1. α-GaN, Cd_Ga-Mn_Ga complex, charge +1, spin 1, about Cs symmetry, nucleus: Ga with 4 N at 1.92 to 2.03 Å, 3.2 Å from the atom with the most spin, mean of 2 alike: r2SCAN on HSE06 geometries ⁶⁹Ga quadrupolar coupling constant C_Q 24.6 MHz, spin density integrated over the atom's Voronoi cell 0.009 electrons
2. the gas-phase dissociation NbF5(OMe2)⁻ → NbF4(OMe2)⁻ (as loosely held pieces) + F: ωB97M-V//ωB97X-D3(BJ) (remark: not checked against measurements) dissociation energy at 0 K 5.85 eV
3. cubic GaP, N_P-O_P complex, charge 0, Cs symmetry, local vibrational mode: the 2nd highest of 5: HSE06 at r2SCAN's lattice harmonic wavenumber for a supercell of 64 lattice sites with single-k-point sampling 491 1/cm
4. NiSi2 [Fm-3m], additional atom of platinum, having replaced one Ni by kick-out, that Ni pushed off its site: PBEsol + defect scattering theory (remark: not checked against measurements; the real crystal may never be dilute in its defects; less reliable, as a host atom has left its site) specific residual resistivity (dilute limit) 15.0 μΩ cm per at.%